r2SCAN+rVV10 predicts that Sr in place of Hf at the 180° domain wall on (010) in polar orthorhombic (Pca21) Hf0.5Zr0.5O2 (with the tetragonal pattern kept and the polar layers in register, cations ordered in planes that alternate along c, charge -2, defect at (0, 0, 0) of the non-polar parent's cell, one defect per 53 Å² of wall) has a shortest bond of Sr (at its best place at the wall) of 2.32 Å, a Bader charge of Sr (at its best place at the wall) of 1.58 e, a shortest bond of Sr (in its preferred domain) of 2.27 Å and a Bader charge of Sr (in its preferred domain) of 1.58 e.

r2SCAN+rVV10 predicts that Sr(Hf) substitutional point defect at the 180° domain wall with (100) wall plane in FE orthorhombic Pca2_1 HfO2 (with the tetragonal pattern reversed and the polar layers in register, charge -2, defect at (0, 0, 0) of the non-polar parent's cell, one defect per 51 Å² of wall) has a shortest bond of Sr (at its best place at the wall) of 2.24 Å, a Bader charge of Sr (at its best place at the wall) of 1.58 e, a shortest bond of Sr (in its preferred domain) of 2.25 Å and a Bader charge of Sr (in its preferred domain) of 1.58 e.